First-principles data

We ran r²SCAN+D3(BJ) on Sb_S (site 3 of 3) in ZrPtS3Se [P3m1, No. 156] (1 in every 12 substituted) and found that its a-axis length is 3.655 Å, its lattice constant c is 11.04 Å, its average distance from the impurity site to the 3 nearest atoms is 2.936 Å and its atomic volume change ΔΩ/Ω0 is -0.668 %. We ran DFT-r2SCAN on MgPd2Ga [Fm-3m, No. 225] and found that its a-axis length is 6.199 Å. When Ga_Si (site 2 of 2) in ZrTiPt2Si2 [P-4m2, No. 115] (1 in every 8 substituted) is calculated with DFT-r2SCAN, the a-axis length is 4.245 Å, the lattice constant c is 6.003 Å, the average distance from the impurity site to the 4 nearest atoms is 2.684 Å and the atomic volume change ΔΩ/Ω0 is 0.638 %. When Br_F in KAgZrF6 [P312, No. 149] (Br doping level: 2.78%) is calculated with DFT-PBEsol, the a-axis length is 5.998 Å, the lattice constant c is 5.458 Å, the mean shortest interatomic distance from the doping site is 2.499 Å and the atomic volume change ΔΩ/Ω0 is 2.029 %. We ran rVV10 on Pb3SnS4 [Pm, No. 6] and found that its a-axis length is 6.021 Å, its lattice parameter b is 4.241 Å and its lattice constant c is 8.483 Å. When Hf substituting for V in ZrV2O7 [Pa-3] (1 in 8) is calculated with DFT-r2SCAN, the a-axis length is 8.975 Å, the average distance from the impurity site to the 4 nearest atoms is 1.927 Å and the atomic volume change ΔΩ/Ω0 is 2.066 %. When Zn_Al in Pb2AlTaO6 [R-3, No. 148] (1 in every 4 substituted) is calculated with DFT-PBEsol, the a-axis length is 5.567 Å, the lattice constant c is 13.59 Å, the average distance from the impurity site to the 6 nearest atoms is 2.044 Å and the atomic volume change ΔΩ/Ω0 is 1.375 %. When Ir_Al in zinc-blende aluminum arsenide (1 in every 27 substituted) is calculated with DFT-r2SCAN, the a-axis length is 5.674 Å, the average distance from the impurity site to the 4 nearest atoms is 2.404 Å and the atomic volume change ΔΩ/Ω0 is -0.215 %. When As_Se (site 1 of 2) in ScInSe2 [R3m, No. 160] (1 in every 26 substituted) is calculated with DFT-r2SCAN, the a-axis length is 3.897 Å and the average distance from the impurity site to the 3 nearest atoms is 2.784 Å. When K2CdSbH [P21/m, No. 11] is calculated with DFT-HSE06, the a-axis length is 7.517 Å, the lattice parameter b is 4.823 Å, the lattice constant c is 8.490 Å, the ρ is 3.545 g/cm³, the average nearest-neighbor distance is 2.570 Å and the angle between the a and c axes of the conventional cell is 107.5 deg. When Sn_Sb in Sc2AsSb [P63/mmc, No. 194] (1 in every 8 substituted) is calculated with DFT-r2SCAN, the a-axis length is 3.984 Å, the lattice constant c is 13.40 Å, the average distance from the impurity site to the 6 nearest atoms is 2.970 Å and the atomic volume change ΔΩ/Ω0 is 0.039 %. When Bi substituting for Ir (site 2 of 2) in FeIr3 [P4/mmm] (1 in 24) is calculated with DFT-PBEsol, the a-axis length is 3.803 Å, the lattice constant c is 3.780 Å, the average distance from the impurity site to the 12 nearest atoms is 2.773 Å and the atomic volume change ΔΩ/Ω0 is 2.280 %. We ran DFT-PBEsol on Ge_P in Sr2CuP2O8 [C2/m, No. 12] (1 in every 4 substituted) (remark: not the ground state) and found that its a-axis length is 11.58 Å, its lattice parameter b is 5.058 Å, its lattice constant c is 6.706 Å, its average distance from the impurity site to the 4 nearest atoms is 1.761 Å and its atomic volume change ΔΩ/Ω0 is 2.102 %. When Ca3ZrPd4 [P4/mmm, No. 123] is calculated with DFT-r2SCAN, the a-axis length is 3.419 Å, the lattice constant c is 14.36 Å, the ρ is 6.305 g/cm³, the average nearest-neighbor distance is 2.943 Å and the shortest interatomic contact is 2.818 Å. We ran DFT-r2SCAN on Sc5Se4S [I4/m, No. 87] and found that its a-axis length is 8.584 Å and its lattice constant c is 5.404 Å. We ran DFT-r2SCAN on PbTe2 [I4/mcm, No. 140] and found that its a-axis length is 7.051 Å, its lattice constant c is 8.160 Å, its ρ is 7.570 g/cm³, its average nearest-neighbor distance is 2.990 Å and its shortest interatomic contact is 2.783 Å. We ran DFT-r2SCAN on Hg substituting for Ga in Mg5GaSn [P4/mmm] (1 in 8) and found that its a-axis length is 4.654 Å, its lattice constant c is 7.145 Å, its average distance from the impurity site to the 8 nearest atoms is 2.794 Å and its atomic volume change ΔΩ/Ω0 is 0.371 %. We ran r²SCAN+rVV10 on Sb_Te (site 3 of 5) in W4Se3Te5 [P3m1, No. 156] (1 in every 15 substituted) and found that its a-axis length is 3.451 Å, its lattice constant c is 27.40 Å, its average distance from the impurity site to the 3 nearest atoms is 2.752 Å and its atomic volume change ΔΩ/Ω0 is -0.414 %. When BaZrO3 (barium zirconate) [I4/mcm, No. 140] is calculated with DFT-HSE06, the a-axis length is 5.927 Å, the lattice constant c is 8.386 Å, the ρ is 6.235 g/cm³, the average nearest-neighbor distance is 2.260 Å and the average distance d_avg from Zr to the 6 nearest atoms is 2.097 Å. Measurements on BaZrO3 (cubic, Pm-3m) find a density of 6.26 g/cm³ (theoretical (X-ray) density). When Mg5AgSn4 [P4/mmm] is calculated with DFT-r2SCAN, the a-axis length is 3.357 Å and the lattice constant c is 19.90 Å. We ran DFT-r2SCAN on Ba_Ac in AcZnPO [R-3m, No. 166] (1 in every 8 substituted) and found that its a-axis length is 4.116 Å, its lattice constant c is 32.99 Å, its average distance from the impurity site to the 4 nearest atoms is 2.642 Å and its atomic volume change ΔΩ/Ω0 is 1.243 %. When Ga_Al in MnAlSi [P4/nmm, No. 129] (1 in every 8 substituted) is calculated with DFT-r2SCAN, the a-axis length is 3.787 Å, the lattice constant c is 5.834 Å, the average distance from the impurity site to the 9 nearest atoms is 2.643 Å and the atomic volume change ΔΩ/Ω0 is 0.096 %. We ran DFT-r2SCAN on P_Se (site 2 of 4) in Cd5Hg3S4Se4 [R3m, No. 160] (1 in every 12 substituted) and found that its a-axis length is 4.244 Å, its lattice constant c is 83.48 Å, its average distance from the impurity site to the 4 nearest atoms is 2.465 Å and its atomic volume change ΔΩ/Ω0 is -0.721 %. When Co_Fe (site 1 of 4) in Fe7PtNi6 [P4/mmm, No. 123] (Co doping level: 14.3%) is calculated with DFT-PBEsol, the a-axis length is 2.519 Å, the lattice constant c is 24.65 Å, the average distance from the impurity site to the 12 nearest atoms is 2.535 Å and the atomic volume change ΔΩ/Ω0 is -0.468 %. When Bi2Sb4Se3Te6 [Cm, No. 8] is calculated with r²SCAN+D3(BJ), the a-axis length is 20.52 Å, the lattice parameter b is 4.230 Å, the lattice constant c is 14.12 Å, the ρ is 6.683 g/cm³, the average nearest-neighbor distance is 2.992 Å and the angle between the a and c axes of the conventional cell is 129.3 deg. When S_As (site 2 of 5) in In4Al3P2As5 [P1, No. 1] (1 in every 10 substituted) is calculated with DFT-r2SCAN, the a-axis length is 4.131 Å, the lattice parameter b is 7.158 Å, the lattice constant c is 12.48 Å, the average distance from the impurity site to the 4 nearest atoms is 2.590 Å and the atomic volume change ΔΩ/Ω0 is 0.122 %. We ran DFT-r2SCAN on Al_In in epsilon-indium sulfide (1 in every 12 substituted) and found that its a-axis length is 6.553 Å, its lattice constant c is 17.63 Å, its average distance from the impurity site to the 6 nearest atoms is 2.471 Å and its atomic volume change ΔΩ/Ω0 is -2.007 %. When Cd substituting for In in Ni3AuInBi [P3m1] (1 in 6) is calculated with DFT-r2SCAN, the a-axis length is 4.447 Å, the lattice constant c is 5.447 Å, the average distance from the impurity site to the 11 nearest atoms is 2.845 Å and the atomic volume change ΔΩ/Ω0 is -0.100 %. When V5Mo3 [P4/mmm, No. 123] is calculated with DFT-r2SCAN, the a-axis length is 3.043 Å and the lattice constant c is 12.13 Å. When Sc3ZrN4 [Cmmm, No. 65] is calculated with DFT-r2SCAN, the a-axis length is 6.391 Å, the lattice parameter b is 9.030 Å and the lattice constant c is 3.196 Å. We ran DFT-r2SCAN on Ag substituting for Ca in Ca2Nb2O7 [Fd-3m] (1 in 8) and found that its a-axis length is 10.43 Å, its average distance from the impurity site to the 2 nearest atoms is 2.105 Å and its atomic volume change ΔΩ/Ω0 is -0.118 %. We ran DFT-r2SCAN on Cd2HgSe3 [R3] and found that its a-axis length is 7.535 Å and its lattice constant c is 21.31 Å.